Simulation summary

Q: What does PET-OMat-S (machine-learned potential) give for MnSrSO₂ (space group P4/mmm) (remark: not the ground state)?
A: The lowest zone-center optical phonon frequency (negative if imaginary) is -133.0 cm-1.

Q: What does PBE give for Cd₂SeTe (space group R3m) (+2% (0001) biaxial strain)?
A: The lowest zone-center optical phonon frequency (negative if imaginary) is 31.95 cm-1.

Task: estimate the PET-OMat-S (machine-learned potential) result for TiPbO₃ (space group P6₃/mmc).
Answer: lowest zone-center optical phonon frequency (negative if imaginary) -105.3 cm-1

Q: What does PBEsol give for rock salt NaI (under uniaxial strain of -4.5% in the [111] direction, other dimensions fixed) (remark: doubtful)?
A: The lowest zone-center optical phonon frequency (negative if imaginary) is 138.1 cm-1.